First-principles data

Within r2SCAN+rVV10, C4H10N4O6 (P21/c) is found to have a shortest H–N bond length of 1.01 angstrom, a shortest H–O bond length of 1.06 angstrom and a shortest C–O bond length of 1.22 angstrom.

Ca2Ga2Mg3 (No. 12) was studied in DFT-r2SCAN, where its minimum Ga–Ga interatomic distance equals 2.69 angstrom, its shortest Mg–Ga bond length equals 2.78 angstrom and its shortest Ca–Ga bond length equals 3.14 angstrom.

AlMn2Zr (No. 225) was studied in DFT-r2SCAN, where its shortest Mn–Al bond length equals 2.76 angstrom and its shortest Mn–Zr bond length equals 2.76 angstrom.

Within DFT-r2SCAN, Ga2RuSc4Zn (No. 166) is found to have a shortest Sc–Ru bond length of 2.78 angstrom, a shortest Sc–Ga bond length of 2.82 angstrom and a shortest Sc–Zn bond length of 2.88 angstrom.

Within DFT-r2SCAN, Mg2Pd5Te (Pbam) is found to have a shortest Mg–Pd bond length of 2.67 angstrom and a shortest Pd–Te bond length of 2.71 angstrom.

Within r2SCAN+rVV10, Br3I4Sc3Se (No. 156) is found to have a shortest Sc–Se bond length of 2.61 angstrom, a shortest Sc–Br bond length of 2.66 angstrom and a shortest Sc–I bond length of 2.88 angstrom.

B2Eu3F3O6 (No. 15) was studied in DFT-r2SCAN, where its shortest B–O bond length equals 1.37 angstrom and its shortest Eu–F bond length equals 2.29 angstrom.

Fe4Pd15Sb (No. 123) was studied in DFT-r2SCAN, where its shortest Fe–Pd bond length equals 2.72 angstrom, its minimum Pd–Pd interatomic distance equals 2.72 angstrom and its shortest Pd–Sb bond length equals 2.76 angstrom.

Within DFT-r2SCAN, AuIn3Sn (No. 12) is found to have a shortest Au–In bond length of 2.77 angstrom and a shortest Au–Sn bond length of 2.80 angstrom.

Within DFT-r2SCAN, La2Ni4Si3Zn (No. 115) is found to have a shortest Ni–Si bond length of 2.36 angstrom, a shortest Ni–Zn bond length of 2.41 angstrom and a shortest La–Ni bond length of 3.14 angstrom.

Within DFT-r2SCAN, AsF5K2O (No. 107) is found to have a shortest As–O bond length of 1.66 angstrom, a shortest As–F bond length of 1.80 angstrom and a shortest K–O bond length of 2.85 angstrom.

CaCl4CsK (No. 107) was studied in r2SCAN+rVV10, where its shortest Ca–Cl bond length equals 2.65 angstrom, its shortest K–Cl bond length equals 3.18 angstrom and its shortest Cs–Cl bond length equals 3.26 angstrom.

Within r2SCAN+rVV10, La3Se6Ti (No. 36) is found to have a shortest Ti–Se bond length of 2.45 angstrom and a shortest La–Se bond length of 2.93 angstrom.

LaCuFeO4(O2) (P1) was studied in r2SCAN+U, where its minimum O–O interatomic distance equals 1.31 angstrom, its shortest Cu–O bond length equals 1.82 angstrom, its shortest Fe–O bond length equals 1.87 angstrom and its shortest La–O bond length equals 2.27 angstrom.

Within r2SCAN+rVV10, N4OSr8 (No. 216) is found to have a shortest Sr–O bond length of 2.52 angstrom and a shortest Sr–N bond length of 2.55 angstrom.

Within r2SCAN+rVV10, C14H8Cl2N2O2 (P21/c) is found to have a shortest C–H bond length of 1.08 angstrom, a shortest C–O bond length of 1.19 angstrom, a minimum N–N interatomic distance of 1.25 angstrom, a minimum C–C interatomic distance of 1.38 angstrom and a shortest C–Cl bond length of 1.80 angstrom.

Within DFT-r2SCAN, Ba3Rh4Zn2 (C2/m) is found to have a minimum Rh–Rh interatomic distance of 2.55 angstrom, a shortest Rh–Zn bond length of 2.58 angstrom and a shortest Ba–Rh bond length of 2.96 angstrom.

GdRuCu (Imma) was studied in DFT-r2SCAN, where its minimum Cu–Cu interatomic distance equals 2.54 angstrom, its minimum Ru–Ru interatomic distance equals 2.59 angstrom and its shortest Gd–Ru bond length equals 3.02 angstrom.

Within DFT-r2SCAN, ordered Cs1.5Na0.5Re3C3N3S4 (No. 53) is found to have a shortest C–N bond length of 1.16 angstrom, a shortest Re–C bond length of 2.09 angstrom, a shortest Re–S bond length of 2.41 angstrom, a shortest Na–N bond length of 2.45 angstrom and a shortest Cs–N bond length of 3.18 angstrom.

Within r2SCAN+rVV10, SrGe2Br6 (P21/c) is found to have a shortest Ge–Br bond length of 2.58 angstrom and a shortest Sr–Br bond length of 3.02 angstrom.

Within DFT-r2SCAN, Ba2Ca3Pd4 (P21/c) is found to have a minimum Pd–Pd interatomic distance of 2.78 angstrom, a shortest Ca–Pd bond length of 3.02 angstrom and a shortest Ba–Pd bond length of 3.30 angstrom.

Within DFT-r2SCAN, TiTaMoIr (F-43m) is found to have a shortest Ta–Ir bond length of 2.73 angstrom, a shortest Ta–Mo bond length of 2.73 angstrom and a shortest Ti–Mo bond length of 2.73 angstrom.

Within DFT-r2SCAN, Pd4CuAgAu2 (P4/mmm) is found to have a shortest Pd–Au bond length of 2.74 angstrom, a shortest Pd–Cu bond length of 2.74 angstrom and a shortest Ag–Au bond length of 2.81 angstrom.

Within DFT-r2SCAN, AuFePd6 (No. 123) is found to have a shortest Fe–Pd bond length of 2.70 angstrom, a minimum Pd–Pd interatomic distance of 2.70 angstrom and a shortest Pd–Au bond length of 2.77 angstrom.

Within DFT-r2SCAN, CMg2Rh6 (No. 225) is found to have a shortest Rh–C bond length of 2.02 angstrom and a shortest Mg–Rh bond length of 2.78 angstrom.

AuMgSc (No. 62) was studied in DFT-r2SCAN, where its shortest Sc–Au bond length equals 2.79 angstrom and its shortest Mg–Au bond length equals 2.92 angstrom.

Within DFT-r2SCAN, BMn2Rh6 (No. 225) is found to have a shortest Rh–B bond length of 2.03 angstrom and a shortest Mn–Rh bond length of 2.77 angstrom.

Br12PdSc7 (No. 148) was studied in r2SCAN+rVV10, where its shortest Pd–Sc bond length equals 2.54 angstrom and its shortest Sc–Br bond length equals 2.72 angstrom.

Zr5Fe3 (P4/mmm) was studied in DFT-r2SCAN, where its shortest Zr–Fe bond length equals 2.75 angstrom.

Ni3Si2 (Cmcm) was studied in DFT-r2SCAN, where its shortest Ni–Si bond length equals 2.24 angstrom.

Within r2SCAN+rVV10, BiRbRh2Sb (No. 107) is found to have a shortest Rh–Sb bond length of 2.57 angstrom, a shortest Rh–Bi bond length of 2.66 angstrom and a shortest Rb–Sb bond length of 3.65 angstrom.

C9H19Cl2N3O5Pt (P-1) was studied in r2SCAN+rVV10, where its shortest N–H bond length equals 1.02 angstrom, its shortest H–C bond length equals 1.09 angstrom, its shortest C–O bond length equals 1.22 angstrom, its shortest N–C bond length equals 1.33 angstrom, its minimum C–C interatomic distance equals 1.51 angstrom and its shortest Pt–O bond length equals 2.01 angstrom.